{"formula": "AlN (wurtzite), In content 8.33% of cation sites", "case": "film orientation (0001), +1% biaxial strain, single quasi-random Al₄₄In₄N₄₈ supercell, mono-domain", "xc": "r2SCAN", "remark": "the same calculation in r2SCAN+rVV10 missed its lab check", "clamped-film piezoelectric coefficient d33,f along the film normal [pm/V]": 4.57}
{"formula": "wurtzite AlN with In on 16.7% of the cation sites", "case": "(0001) film at +1% biaxial strain, one quasi-random Al40In8N48 cell, single domain", "xc": "r2SCAN", "remark": "the same calculation in r2SCAN+rVV10 missed its lab check", "clamped-film piezoelectric coefficient d33,f along the film normal [pm/V]": 4.47}